With DFT (r2SCAN), we obtain for the (001) surface of Fe15GaGe4 (#123) a surface energy γ of 2.08 J/m².
With hybrid DFT (HSE06), we obtain for InGaAsP (#160) a calculated bandgap energy of 0.66 eV.
With the study of doping limits (r2SCAN, against HSE06's band edges), we obtain for Cu2SiTe3 (#9) a CBM energy minus n-type Fermi-level pinning energy of 0.51 eV, a p-type pinning energy relative to the VBM of -0.70 eV and a minimum of the electron and hole doping limits of -0.70 eV.
Calculations on the (103) surface of Ruddlesden–Popper SrNd2Al2O7 with DFT (r2SCAN) yield a surface energy γ of 1.63 J/m².
Calculations on Fe2C (Pnnm) with DFT (r2SCAN) yield a shear modulus of 107 GPa and an E-modulus of 279 GPa.
Calculations on Ho4Ge5Si2 (#10) with DFT (r2SCAN) yield a D_calc of 7.98 g/cm3, a decomposition energy (negative if stable) of 28 meV/atom and a N(EF) of 0.27 per eV per atom.
Calculations on Ti4CN (#74) with r2SCAN, harmonic yield a r2SCAN-calculated lowest optical vibrational frequency at Γ (minus sign for imaginary modes) of 205 cm^-1, a frequency of the top phonon branch at Γ at the r2SCAN level, ignoring LO-TO splitting of 730 cm^-1, a lowest cell-doubling phonon frequency (r2SCAN, negative if imaginary) of 83 cm^-1, a max. imag. phonon freq. (r2SCAN, listed as negative, 0 if none) of 0 cm^-1, a highest phonon frequency calculated with r2SCAN of 730 cm^-1 and a r2SCAN phonon frequency averaged over all modes of 363 cm^-1.
Calculations on the Mg_i defect in columbite-type magnesium metavanadate with DFT (r2SCAN) yield an interstitial magnesium binding energy of 2.55 eV, a single-Mg insertion potential of 1.28 V, a relaxation volume Ω_rel of an interstitial magnesium atom of 13.4 Å3 and a M_tot(host cell + one Mg atom) − M_tot(host cell) of 2 μB.
Calculations on AgInTe2 (I-42d) (no spin) with r2SCAN+rVV10 yield a D_calc of 5.92 g/cm3 and an E_coh of 3.01 eV per atom. In experiments on AgInTe2 (I-42d), the cohesive energy is 2.68 eV per atom (mass spectrometry). In experiments on AgInTe2 (chalcopyrite, I-42d), the density is 6.12 g/cm³ (X-ray).
With DFT (r2SCAN), we obtain for ThFe5 (#191) (remark: another defect is cheaper) a lowest antisite pair formation energy of 3.46 eV.
With DFT (r2SCAN), we obtain for the (01-12) surface of Ti3NbAl2 (#164) a work function of 4.14 eV.
Calculations on BaMg3Ga (#11) with DFT (r2SCAN) yield a D_calc of 3.35 g/cm3, a decomposition energy (negative if stable) of 40 meV/atom, an E_coh of 2.20 eV per atom and a N(EF) of 0.54 per eV per atom.
Calculations on Ba24CoV7O40 (#44) with r2SCAN+U yield a D_calc of 5.72 g/cm3 and a decomposition energy (negative if stable) of 22 meV/atom.
With hybrid DFT (HSE06), we obtain for Ag2CuAsO4 (#1) a calculated bandgap energy of 1.07 eV.
Calculations on a dilute Au solute in AuV47N24 (Cm) with DFT (r2SCAN) yield a dopant solution energy of 3.86 eV, a dopant ΔH_sol at saturation of 3.86 eV, a volume change per dopant atom of 7.1 Å3 and a solute-vacancy binding energy of 2.38 eV.
With DFT (r2SCAN), we obtain for Mn3Al9Si (#194) a D_calc of 3.91 g/cm3, a decomposition energy (negative if stable) of -19 meV/atom, an E_coh of 3.83 eV per atom and a N(EF) of 0.38 per eV per atom.